Calculated properties

Calculations on a neutral nickel antisite on the cobalt site in rhombohedral Co3NiO8 (R-3m) (24-atom supercell, elemental reference states) with hybrid DFT (HSE06) (remark: doubtful: it includes the strain energy of another functional's geometry) yield a ΔEf of 0.53 eV.
Calculations on a neutral silicon monovacancy (site 5 of 8) in orthorhombic GeSi11 (Fmm2) (36-atom simulation cell, Ge-rich chemical potentials) with MACE-MPA-0 (machine-learned potential) yield a ΔEf of 2.48 eV.
With DFT-PBEsol, we obtain for a neutral scandium monovacancy (4-fold site) in monoclinic Sc4GeO8 (C2/m) (26-atom supercell, elemental reference states) (remark: doubtful) a ΔEf of 12.74 eV.
Calculations on a neutral Zr-on-Sb antisite (5-fold site) in Zr2PdSb3 (P-4m2) (24-atom cell, from the pure elements) with PET-OMAD-S (machine-learned potential) yield a ΔEf of 2.03 eV.